Computed values

| compound | space group | system | functional | remark | result |
|---|---|---|---|---|---|
| gas-phase reaction Cu(hfac)(N2) → Cu(hfac) + N2 | - | hfac: hexafluoroacetylacetonato | ωB97M-V//PBE0-D3(BJ) | this method missed its lab check | BDE at 298 K 67.5 kJ/mol; reaction Gibbs energy, Δ_rG, at T = 298 K and p = 1 bar 27 kJ/mol; reaction Gibbs energy, Δ_rG, at T = 500 K and p = 1 bar -2 kJ/mol; reaction Gibbs energy, Δ_rG, at T = 700 K and p = 1 bar -30 kJ/mol |
| alpha-Al₂O₃ | R3̄c | aluminum-site germanium, charge -1, no free-carrier scattering, 1e20 defects/cm³, 300 K, relaxation-time approximation | HSE06 (partly with r2SCAN force constants) + T-matrix and Boltzmann transport | the same calculation in r2SCAN missed its lab check on dopants that give free carriers; the defect's scattering is probably a little low | phonon frequency at 50% cumulative lattice thermal conductivity 4.2 THz; phonon mean free path at 50% cumulative thermal conductivity 43 nm |
| BH₃ on fluorinated monoclinic HfO₂(1̄11) with 18.3 F/nm² | - | coverage 0.76 per nm², intact | ωB97M-V//r2SCAN+rVV10 | not checked against measurements; counts from the monomer, though the vapour can be largely dimers; the surface is metastable, as it has a lower form | ΔE_ads (negative means binding) -0.76 eV |
| H₂O* dissociation to OH* + H* at the (111) surface of rhodium | - | - | r2SCAN+rVV10//rev-vdW-DF2 | not checked against measurements; the slab's lower magnetic state isn't used | ΔE_rxn (species adsorbed separately) -0.17 eV |
| the first transition state in the aqueous cleavage of the In-O bond of InF2(H2O)-OIn(OH)2(H2O) (a cluster model of In2O3) by HF | - | 3 further explicit waters, etchant at 1 mol/L, a path on which the metal first binds the new group; at this point: In-F forms | ωB97M-V/SMD//B3LYP-D4 | - | Wiberg bond index of the In–O bond to the leaving group 0.42; charge of the central In in Knizia's intrinsic atomic orbital scheme 1.69 e; partial charge on the leaving oxygen from intrinsic atomic orbital analysis -0.89 e; Wiberg bond index of the forming In–F bond 0.08 |
| W on Ti's site in amorphous Ti42C17N41 | - | mean over sites | RPBE on r2SCAN geometries | not checked against measurements; a learned potential made the glass; sites were chosen for an easy hop of the host's atom | vacancy binding energy, E_b, with a neighbouring Ti vacancy (positive if attractive) 0.12 eV; E_m into a neighbouring V_Ti 2.04 eV; activation energy offset from titanium self-diffusion by vacancy hopping (migration energy difference minus vacancy binding energy) 0.59 eV |
| the gas-phase dissociative ionization e⁻ + OsOF3 → OsOF2 + F⁺ + 2 e⁻ | - | - | CCSD(T)//ωB97X-D3(BJ) | not checked against measurements; some of this molecule's thresholds have a large triples correction | thermochemical threshold at 0 K 20.83 eV |
| clean Si(001)-(2×1) surface | - | neutral In atom on Si's site, 2.36 nm² cell | rev-vdW-DF2//r2SCAN+rVV10 | r2SCAN+rVV10 missed its lab check; may include the trapping of the dopant's carrier | energy change on moving the atom from the ninth layer to the top layer -1.55 eV; segregation energy from the ninth to the second atomic layer, negative if favourable -0.90 eV; segregation energy to the 3rd atomic layer from the 9th, between the dimer rows (negative = energetically favored) -0.50 eV; ΔE(9→3) under a dimer row, negative when favorable -0.87 eV; E_seg(9→4), inter-row site, negative = favourable -0.32 eV; E_seg, 9th → 6th layer (negative if favorable) -0.08 eV |
| F migration (outward) at NiSi₂(111) (Si termination) | - | 2.0 F atoms/nm², from its most stable site up to 2.58 Å deep to that on the surface | RPBE + harmonic transition-state theory on rescaled rev-vdW-DF2 geometries and vibrations | not checked against measurements; a whole plane shifted sideways, so it may depend on the slab's size; a lower route may have been missed | lg(k/s⁻¹) at 200 °C 5.0; lg(k/s⁻¹) at 300 °C 6.4; lg(k/s⁻¹) at 400 °C 7.3 |
| non-crystalline InGaZnO₄ formed by cooling at 3 kelvin per picosecond | - | O atom (bonded to 1 Ga and 2 Zn; to 1 Ga and 3 Zn without the defect; 1.70 Å from the defect) at interstitial H (charge +1; as a hydroxyl; nearest metals Zn at 2.5 Å, In at 2.6 Å, Ga at 2.9 Å, Zn at 2.9 Å and Zn at 3.1 Å) | LAK on r2SCAN geometries | such values missed their lab check; a learned potential made the glass; includes a lasting rearrangement of the glass | ¹⁷O quadrupole coupling constant (C_Q) 3.10 MHz |
| ion-pair dissociation of gaseous Mg(O₂CH) into Mg⁺ and O₂CH⁻ by electron impact | - | - | PBE0-D3(BJ)//ωB97X-D3(BJ) | not checked against measurements | thermochemical threshold at 0 K 7.86 eV |
| Si | Fd3̄m | coherent twin interface on the (111) plane | PBEsol on r2SCAN geometries | not checked against measurements | fault energy per unit area 6.8 mJ/m² |
| the gas-phase dissociative ionization e⁻ + Sc(vinyl)Cl2 → Sc(vinyl)Cl + Cl⁺ + 2 e⁻ | - | - | B2GP-PLYP-D3(BJ)//ωB97X-D3(BJ) | not checked against measurements | thermochemical threshold at 0 K 18.18 eV |
| amorphous In-Ga-Zn oxide (In:Ga:Zn = 1:1:4) | - | Zn atom (neighbours O at 1.89, 1.90 and 1.90 Å; nearest metal Zn at 3.01 Å; 2.31 Å from the defect) at an O vacancy (charge +2; the missing O was bonded to 1 In and 3 Zn; nearest metals Zn at 2.0 Å, Zn at 2.3 Å, In at 2.4 Å, Zn at 2.6 Å and Zn at 3.3 Å) | DFT (r2SCAN) | such values missed their lab check; a learned potential made the glass | nuclear quadrupole coupling constant C_Q of ⁶⁷Zn 53.8 MHz; EFG asymmetry parameter η 0.24 |
| amorphous oxide of In and Ga in the atomic ratio 1:1 | - | O atom (bonded to 1 In and 2 Ga; 3.33 Å from the defect) at interstitial H (charge -1; as a hydroxyl; nearest metals Ga at 2.5 Å, In at 2.6 Å, In at 2.8 Å, In at 2.9 Å and In at 3.0 Å) | DFT (r2SCAN) | not checked against measurements; a learned potential made the glass; metals trap two of the electrons, and in HSE06 such forms are almost never as stable as charge +1; includes a lasting rearrangement of the glass; without the cell's charged background, about 0.2 eV higher per unit of positive charge; with the core hole its sign may differ | initial-state contribution to the O 1s binding energy shift from the average over O atoms in the defect-free film 0.22 eV; initial-state O 1s core-level shift (CLS) from the same atom's binding energy in the pristine structure -0.14 eV |
| clean TiN(100) | - | reaction Mo(cht)(CO)3 → Mo(cht)(CO)2* + CO* (Mo(cht)(CO)3 = tricarbonyl(cycloheptatriene)molybdenum) at a full inhibitor layer of butylphosphonic acid (bound by BuPO3H2 → PC4H10O3* + ½ H2; 5.6 per nm²), less one molecule per cell,, 1.78 nm² cell, gas at 10 Pa | transition-state theory on r2SCAN+rVV10 | not checked against measurements; a surface atom is drawn up, over an unknown barrier; from a constrained structure, not a true saddle; its electronic state is in doubt; with estimated vibrations | log10(ν / s⁻¹) of the reaction out of the adsorbed state at 250 °C 10.8; log10 of the first-order rate constant for reaction of the adsorbed species, in s⁻¹, at 250 °C -67.8 |